DFT results

1. Na2Ni2C12O12·2H2O [P21/c]: r²SCAN mass density 2.53 g/cm^3, E<sub>hull</sub> (compound itself excluded from the hull) 144 meV/atom, cohesive energy of the solid 5.46 eV atom⁻¹
2. orthorhombic In<sub>9</sub>Nd<sub>11</sub>Ni<sub>4</sub> [Cmmm]: r²SCAN (remark: 4f levels left out) calculated VBM–CBM gap 0.00 eV